Formula  System  Functional  Result
metathesis reaction BH(CH3)2 + SiH4 → BH2CH3 + SiH3CH3 in the gas phase  -  ωB97X-D3(BJ)  R_B–C (reacting bond in reactant 1) 1.57 Å; Mayer's bond order for the reacting boron-carbon bond in the first-listed reactant 1.17; Hirshfeld partial charge on the B atom of the first reactant 0.19 e; internuclear distance of the reacting Si–H bond in the second reactant 1.48 Å; Mayer bond index for the Si-H bond that reacts in the second reactant 0.96; q_Hirshfeld(Si) in reactant 2 0.29 e
reactant complex (RC) for the ligand-exchange reaction SnH(CH3)3 + BH3 → SnH2(CH3)2 + BH2CH3 in the gas phase  total electron spin 0  ωB97X-D3(BJ)  B-C bond distance (bond that forms during the reaction) 3.52 Å; Mayer bond order (MBO) of the B–C bond created during the reaction 0.00
protonolysis reaction B(CH3)2(NH2)(g) + NH3(g) → B(CH3)(NH2)2(g) + CH4(g)  -  ωB97X-D3(BJ)  R_B–C (reacting bond in reactant 1) 1.58 Å; Mayer's bond order for the reacting boron-carbon bond in the first-listed reactant 1.18; Hirshfeld partial charge on the B atom of the first reactant 0.18 e; internuclear distance of the reacting H–N bond in the second reactant 1.01 Å; Mayer bond index for the H-N bond that reacts in the second reactant 1.00